[spin-polarized r2SCAN+rVV10 on geometries relaxed without spin] short-circuited TiN(111)/Pca2_1-ZrO2(001)/TiN(111) heterostructure with each electrode terminated by its Ti plane, 8 cation planes thick, rock-salt TiN strained to fit the film, abrupt single-domain model, polarization counted from cubic fluorite, with 1/2 O removed and 1/2 F added for each outermost cation at its top interface (remark: not checked against measurements): energy difference between the polarities (polarized up minus down) = -0.28 J/m²
[PBEsol on r2SCAN+rVV10 geometries] short-circuited RuO2(100)/Pca2_1-Hf0.5Zr0.5O2(001)/RuO2(100) heterostructure with each electrode terminated by its O plane, 8 cation planes thick, ordered alloy, rutile RuO2 strained to fit the film, abrupt single-domain model, polarization counted from cubic fluorite, with 1/2 O added and 1/2 H added for each outermost cation at its top interface (remark: not checked against measurements; an energy is sensitive to spin): energy difference between the polarities (polarized up minus down) = -0.81 J/m²